First-principles data

formula	case	functional	remark	⁸⁹Y Fermi contact coupling a_iso [MHz]	Y-89 axial HFCC b (A∥ = a_iso + 2b) [MHz]
cubic yttria	Ca–Hf complex (CaY–HfY), charge -1, spin 1/2, on the Y site with 6 O at a mean 2.28 Å and the Y site with 6 O at a mean 2.28 Å, about C1 symmetry, nucleus: Y with 6 O at 2.27 to 2.35 Å, with the most spin	r2SCAN on HSE06 geometries	hardly checked against measurements for such a metal; the orbital term is left out, and may be large; the isotropic part lacks core polarization	-42.9	-2.01